DFT results

Mg₂Y₂AgAu₃ intermetallic (#107) by r2SCAN meta-GGA => N(E) within ~0.2 eV of EF 0.477 states/eV per atom
TiRu₃RhAl₃ intermetallic (#38) by r2SCAN meta-GGA => atomic volume 13.5 Å³ per atom
SrCuZnGa₂ intermetallic (#119) by rVV10 => N(E) within ~0.2 eV of EF 0.475 states/eV per atom
Ti2Ru4RhAl3 (P4mm) by DFT (PBEsol) => N(E) within ~0.2 eV of EF 0.478 states/eV per atom, isotropic shear modulus μ (Hill approximation) 112.1 GPa, Young's modulus (Voigt–Reuss–Hill average) 288.1 GPa, elastic stiffness constant C11 392.3 GPa, elastic stiffness constant C12 135.8 GPa, elastic stiffness constant C13 142.8 GPa
In₂Ga₂N₃As (#25), +1.2% equibiaxial strain in (010) by HSE03 => N(E) within ~0.2 eV of EF 0.087 states/eV per atom, E(ε) − E(0) 3.277 meV atom⁻¹, direction-averaged in-plane stress σip (positive for tension) 2.701 GPa
TaAg₂Al₃ intermetallic (#99) by MACE-MPA-0 (machine-learned potential) => atomic volume 16.5 Å³ per atom
LiLuAg2P2 (P-3m1) by DFT (PBEsol) => atomic volume 16.5 Å³ per atom
ordered Mg₀.₇₅Hg₀.₂₅Se (#215), ε_biax = +2.4% in the (111) plane, all other strains zero by HSE06 hybrid DFT => calculated minimum direct band gap 2.068 eV
MgZn2Ga2O6 (R3m) by DFT (PBEsol) => effective mass of electrons 0.22 m_0
Ir₄Cu₃ intermetallic (#146), P = 10 GPa by r2SCAN meta-GGA => calculated band gap 0.00 eV
Mo₃Ag intermetallic (#10) by WC => lowest optical phonon frequency at Γ (imaginary shown as negative) 55.78 cm^-1
magnesium titanium oxide MgTiO₃ (#63), at the lattice parameters of MgGeO₃ by HSE06 hybrid DFT => calculated band gap 3.36 eV; vs observed: unstrained MgTiO3 (geikielite, R-3): band gap 3.7 eV
WPt (Amm2) by HSE06 hybrid DFT => bulk modulus 324 GPa
Y₂GeS (#166) by mBEEF => N(E) within ~0.2 eV of EF 0.194 states/eV per atom, average vF 4.921 10⁵ m/s
ordered Mg₀.₂₅Zn₀.₇₅S₀.₅Se₀.₅ (#166) by DFT (PBEsol) => lowest optical phonon frequency at Γ (imaginary shown as negative) -34.36 cm^-1
ordered GeS₀.₂₅Se₀.₂₅Te₀.₅ (#160), -1% equibiaxial strain in (0001) by PET-OMat-S (machine-learned potential) (remark: without LO-TO splitting) => highest Γ-point phonon frequency 237 cm^-1
GaAl3As3Sb (Amm2) by GFN1-xTB (tight binding) => atomic volume 23.2 Å³ per atom
hafnium boride HfB (#63) by HSE06 hybrid DFT => N(E) within ~0.2 eV of EF 0.308 states/eV per atom, average vF 6.908 10⁵ m/s
MgNb₂Ir₃ intermetallic (#123) by BEEF-vdW => N(E) within ~0.2 eV of EF 0.844 states/eV per atom
BaAlGaSiSe₆ (#1) by DFT (PBEsol) => bulk modulus 31 GPa
GeSi3C3Sn (Pm) by r2SCAN meta-GGA => N(E) within ~0.2 eV of EF 0.050 states/eV per atom
ScC₃O₆H₃ (#160) by MACE-MPA-0 (machine-learned potential) => elastic stiffness constant C44 37.17 GPa, Hill-averaged Poisson ratio 0.259, speed of sound (longitudinal, polycrystalline) 6.635 km/s, polycrystalline transverse sound velocity 3.785 km/s, elastic Debye temperature θD 599.9 K
delafossite YCuO2 (R-3m), +2% biaxial strain in the (11-20) plane, other dimensions held by r2SCAN meta-GGA => E(ε) − E(0) 12.14 meV atom⁻¹, direction-averaged in-plane stress σip (positive for tension) 6.081 GPa
Ti₃Pt intermetallic (#223), ε_biax = +2% in the (111) plane, all other strains zero by MS2 => N(E) within ~0.2 eV of EF 1.272 states/eV per atom